Computed values

DFT-PBEsol run on Al4GeSiO10 (Amm2) finished: volume per atom = 9.6 Å3/atom
OFR2 run on PtAl4Si (R-3m) finished: DOS within ~0.2 eV of EF = 0.303 states/eV per atom
DD-r2SCANH run on Mg2ZrTi3O10 (Cm) finished: calculated electronic band gap = 5.58 eV
DFT (r2SCAN) run on LuSc2Sn3O6 (C2/m) finished: volume per atom = 15.4 Å3/atom
DFT-PBEsol run on CaMgInZn3 (I4/mmm) (remark: doubtful: the cell and its end members may not have kept one structure) finished: enthalpy of mixing ΔH_mix from the P4/mmm end members CaMg2Zn3 and CaIn2Zn3 = -10.18 meV/atom
DFT-PBEsol run on NbMnFe (Imma) finished: θD from the mean sound velocity = 502.5 K
MACE-MPA-0 (machine-learned potential) run on SnPAsO6 (P312), in the unit cell of SnVAsO6 finished: lowest q = 0 optical phonon frequency ν_opt (minus sign if imaginary) = 60.24 1/cm
PET-OMat-S (machine-learned potential) run on HfZr5In3N3 (Cm) finished: volume per atom = 17.6 Å3/atom